DFT results

r²SCAN predicts that the marcasite CrSb2 (0 1 0) surface (outermost layer Sb, subsurface Cr) has a surface energy per unit area of 0.85 J/m².
r²SCAN predicts that the Ca3Ir(CN)3 (10-10) surface (P63/m, hexagonal) (outermost layer N, subsurface Ca) has a surface energy per unit area of 0.62 J/m².
r²SCAN+rVV10 gives the (1 1 0) surface plane of maslovite (BiPtTe) (outermost layer a half layer of Te, subsurface BiPt2Te) a surface energy per unit area of 0.81 J/m².
r²SCAN predicts that the BaIr2P2 (1 0 3) surface (I4/mmm, tetragonal) (outermost layer Ir, subsurface P) has a surface energy per unit area of 0.83 J/m².
r²SCAN predicts that the TaPd2 (0 0 1) surface (Immm, orthorhombic) (outermost layer Pd, subsurface Ta) has a surface energy per unit area of 2.15 J/m².
r²SCAN predicts that the Ba2PdO2F2 (0 0 1) surface (I4/mmm, tetragonal) (outermost layer a half layer of F, subsurface Ba) has a surface energy per unit area of 0.58 J/m².
r²SCAN predicts that the MgCd3O4 (1 0 0) surface (P-43m, cubic) (outermost layer a half layer of Cd, subsurface 2 O) has a surface energy per unit area of 1.52 J/m².
r²SCAN predicts that the Ti3AlN (0 1 0) surface (Cmcm, orthorhombic) (outermost layer a half layer of Al, subsurface 2 Ti) has a surface energy per unit area of 2.32 J/m².